Calculated properties

BaCaZrTiO6 (P4mm, #99) by SevenNet-0 (machine-learned potential) -> formation energy per atom -3.15 eV atom⁻¹
CrMn2I6 (C2/m, #12) by DFT-LDA (remark: doubtful: it includes the strain energy of another functional's geometry) -> formation energy per atom -0.61 eV atom⁻¹
Sb4Se3Te3 (R-3m) by r²SCAN+D3(BJ) -> formation energy per atom -0.20 eV atom⁻¹
Re4S5Se2Te (P3m1, #156) by r²SCAN+D3(BJ) -> formation energy per atom -0.25 eV atom⁻¹
In5P2As2Sb (C2, #5) by r²SCAN -> formation energy per atom -0.34 eV atom⁻¹
V3RuNi3Si5 (R3m, #160) by MACE-MPA-0 (machine-learned potential) -> formation energy per atom -0.22 eV atom⁻¹
Ag2InAsS4 (Ama2, #40) by AM05 (remark: doubtful: it includes the strain energy of another functional's geometry) -> formation energy per atom -0.16 eV atom⁻¹
Y2MnCuSi4 (Amm2, #38) by DFT-LDA (remark: doubtful: it includes the strain energy of another functional's geometry) -> formation energy per atom -0.62 eV atom⁻¹
Hg3Zn4Te7 (R3m, #160), R3m ordering, 43% unlike pairs by DFT-LDA (remark: doubtful: it includes the strain energy of another functional's geometry) -> formation energy per atom -0.16 eV atom⁻¹
Sc2TaC2 (C2/c, #15) by AM05 (remark: doubtful: it includes the strain energy of another functional's geometry) -> formation energy per atom -0.61 eV atom⁻¹
BaYAlO4 (I4mm, #107) by r²SCAN -> formation energy per atom -3.39 eV atom⁻¹
K3TaSeTe3 (Cmc21, #36), Cm ordering, 39% unlike pairs by HSE -> formation energy per atom -0.98 eV atom⁻¹
Ag2ZrWO6 (R3, #146) by DFT-LDA (remark: doubtful: it includes the strain energy of another functional's geometry) -> formation energy per atom -2.10 eV atom⁻¹
Cd2Zn5S7 (R3m, #160) by MACE-MPA-0 (machine-learned potential) -> formation energy per atom -0.74 eV atom⁻¹
SrCaO4 (C2/m) by GGA-PBEsol -> formation energy per atom -2.03 eV atom⁻¹
Sr2ZrPbO6 (Pmna, #53) by r²SCAN -> formation energy per atom -2.75 eV atom⁻¹
MnS6F2 (C2/m), spins ferromagnetic by DFT-LDA -> formation energy per atom -0.68 eV atom⁻¹
Mg6MnAs2 (P-62m, #189) by GGA-PBEsol -> formation energy per atom -0.14 eV atom⁻¹
Cr3WTi2C6 (C2/m, #12) by r²SCAN -> formation energy per atom -0.33 eV atom⁻¹
ZrTiPd2 (P4/mmm) by DFT-LDA (remark: doubtful: it includes the strain energy of another functional's geometry) -> formation energy per atom -0.58 eV atom⁻¹
W6IrRh (Pm-3, #200) by MACE-MPA-0 (machine-learned potential) -> formation energy per atom 0.00 eV atom⁻¹
GaFe (Pm-3m, #221) by RPA@PBEsol (remark: doubtful: it includes the strain energy of another functional's geometry) -> formation energy per atom -0.07 eV atom⁻¹
LaMnTiPb2 (I-4m2) by GGA-PBEsol (remark: not the ground state; doubtful) -> formation energy per atom -0.08 eV atom⁻¹
CsCdInP2 (C2/m, #12) by GGA-PBEsol -> formation energy per atom -0.27 eV atom⁻¹